formula; symmetry; case; functional; remark; result
methyl-functionalized amorphous SiO2 (model of SiOCH) with 2.8 Si-CH3/nm² and 1.4 OH/nm²; -; reaction O-H* + HfCp(OMe)3 → O-Hf(OMe)3* + CpH (HfCp(OMe)3 = (cyclopentadienyl)trimethoxohafnium), 1.45 nm² slab cell, gas phase at 10 Pa; transition-state theory on optB88-vdW//r²SCAN+rVV10; "r2SCAN+rVV10 missed its lab check on sticking probabilities; one patch of a glass that a learned potential made; the slab may have a lower form; with estimated vibrations"; "log10 of the net turnover frequency in s⁻¹ at 150 °C, neglecting competing reactions -0.4; log10 of the net turnover frequency in s⁻¹ at 250 °C, neglecting competing reactions -1.2; log10 of the net turnover frequency in s⁻¹ at 350 °C, neglecting competing reactions -1.7; log10 of the net turnover frequency in s⁻¹ at 450 °C, neglecting competing reactions -2.1"
SiHI2* dissociation to SiI2* + H* on the NiSi(111) surface exposing both Ni and Si; -; -; r²SCAN+rVV10//rev-vdW-DF2; "not checked against measurements; the surface itself rearranges; a bond is so stretched that an adsorbate may be little more than its pieces"; ΔE of reaction with adsorbates at infinite separation -0.96 eV
adsorbate-free Rh(111); -; C atom (bonded to 2 H, C and S) of intact adsorbed BuSH, θ = 1.01 nm⁻²; PBEsol ΔSCF on r²SCAN+rVV10 geometries; "its lab check passed, but had no case like this; at best metastable, as a reacted form is lower"; binding energy of the C 1s photoemission line (zero at the Fermi level, calibrated using one measured line) 284.98 eV
gas-phase protolysis Ir(Me-amd)(CO)2 + N2H4 → Ir(NH2NH)(CO)2 + HMe-amd; -; HMe-amd: N,N'-dimethylacetamidine, Me-amd: N,N'-dimethylacetamidinate; PW6B95-D3(BJ)//ωB97X-D3(BJ); the same calculation in ωB97M-V missed its lab check on transition metals' reaction enthalpies; molar reaction enthalpy ΔrH at T = 298 K 55.4 kJ/mol
gas-phase electron-impact dissociative ionization RuO(OH) + e⁻ → O⁺ + Ru(OH) + 2e⁻; -; -; ωB97M-V//ωB97X-D3(BJ); "not checked against measurements; a ground state's spin is unsure"; 0 K thermochemical threshold energy 18.86 eV
gas-phase reaction Ta(nPr)Cl4 → TaCl4 + nPr; -; -; PBE0-D3(BJ); -; "BDE at 298 K 210.4 kJ/mol; entropy of reaction, ΔS_rxn (T = 298 K, P = 1 bar) 196 J/(mol K)"
wet-etch step in which aqueous H3PO4 breaks the Si-O bond of SiH(OH)2-OSiH3 (a cluster representing HSQ); -; +3 explicit H2O, 1 M etchant, associative route, 2nd alternative to the lowest route found; ωB97M-V/SMD//B3LYP-D4; this method missed its lab check; ΔG‡ at 25 °C (maximum rise in G from the reactants or any prior minimum) 78.4 kJ/mol
freestanding rutile-type GeO2 (P42/mnm) nanosheet with (101) faces and a thickness of 2 cation layers; -; adsorbate-free; one-shot HSE06 on r²SCAN+rVV10 orbitals and geometries; "not checked against measurements; the film left that phase as it relaxed, and what it became depends on the search; the k-mesh can miss a band edge"; "energy from the valence band maximum to the vacuum level (average of both surfaces) 9.39 eV; E_vac − E_CBM averaged over both faces 4.16 eV; computed bandgap energy (counting any surface states) 5.23 eV"
(Li, Si)-codoped w-AlN with Li on 4.17% and Si on 8.33% of cation sites; -; cell and ions relaxed to zero stress, one Al42Si4Li2N48 SQS cell, single ferroelectric domain; r²SCAN+rVV10; not checked against measurements; "e33 1.49 C/m²; e31 -0.57 C/m²; e15 -0.30 C/m²; clamped-film piezoelectric coefficient e31,f -0.99 C/m²"
amorphous phase of AlN; -; one He atom, at rest in the deepest energy well of a single cell, centered 2.28 Å from the closest atom of the undisturbed matrix, with a closest contact of 2.32 Å between He and Al; r²SCAN+rVV10; a learned potential made the glass; "Bader charge on He -0.06 e; maximum displacement d_max of any glass atom 0.08 Å; strain energy of the glass network 0.03 eV"
amorphous oxide with a metal composition of In:Ga:Zn = 2:2:1; -; Zn atom (bonded to 4 O at 1.91 to 2.08 Å) (the 2nd highest in coupling of 3 such), defect-free, melt-quenched sample 1; LAK on r²SCAN geometries; "such values missed their lab check; a learned potential made the glass; the sign means little, as η is near 1"; ⁶⁷Zn NQCC (C_Q) -22.7 MHz
clean p(2×2)-reconstructed Si(100) surface with asymmetric (buckled) dimers after uptake of 1.7 Cl atoms/nm²; -; surface unit cell of 1.18 nm²; HSE06//r²SCAN+rVV10; r2SCAN+rVV10 missed its lab check on level shifts; "highest occupied state of the slab relative to the vacuum level -5.79 eV; CBM of the slab vs. vacuum -4.88 eV"
amorphous oxide with a metal composition of In:Ga:Zn = 1:3:6; -; "O atom (bonded to 1 In, 1 Ga and 1 Zn; 3.05 Å from the defect) at an O vacancy holding one H (charge +1; as H on metal; the missing O was bonded to 1 In and 2 Zn; nearest metals Zn at 1.9 Å, In at 2.1 Å, Zn at 2.4 Å, Zn at 3.0 Å and Zn at 3.0 Å)"; r2SCAN meta-GGA; "not checked against measurements; a learned potential made the glass; without the cell's charged background, about 0.2 eV higher per unit of positive charge; with the core hole its sign may differ"; "O 1s binding energy shift in the initial-state approximation, relative to the O mean in the pristine film 0.03 eV; O 1s binding energy shift in the initial-state approximation, relative to the same atom without the defect 0.12 eV"
TiAlN2; #141; aluminum-site tin, atomically ordered alloy; PBEsol on r²SCAN geometries; not checked against measurements; heat of solution of tin (references: bulk Sn and bulk Al) 5.42 eV
gaseous W(CO)5(OH2)⁺; -; doublet, cation of: aquapentacarbonyltungsten; ωB97X-D3(BJ); -; "min. W-C distance (centre to ligand) 2.039 Å; maximum centre-to-ligand W–C distance 2.102 Å; distance from central W to ligand O 2.230 Å; smallest ∠(C–W–C) 85 °; widest angle at tungsten between two W–C bonds 179 °; smallest carbon–tungsten–oxygen angle 90 °"
amorphous oxide with a metal composition of In:Ga:Zn = 3:1:1; -; "In atom (bonded to 6 O; 3.06 Å from the defect) at an O vacancy holding one H (charge -1; as H on metal; the missing O was bonded to 3 In; nearest metals In at 1.8 Å, In at 2.0 Å, In at 2.5 Å, Zn at 2.6 Å and In at 3.6 Å)"; HSE06 on r²SCAN geometries; "such values missed their lab check, which had only other elements; a learned potential made the glass; metals trap two of the electrons, and in HSE06 such forms are almost never as stable as charge +1"; ¹¹⁵In C_Q 84 MHz